DFT results

ordered CdTe₀.₅S₀.₅ (I4̄2d) by r2SCAN+rVV10 => density 5.42 g/cm³, energy above competing phases 19 meV/atom, cohesive energy 2.69 eV/atom
Sr2PbO4 (Cmce), gap: HSE06, wavelength: 589, thickness: 500 by r2SCAN with independent particles and HSE06's gap, at long wavelengths => long-wave refractive index by independent particles 2.014, long-wave birefringence by independent particles 0.052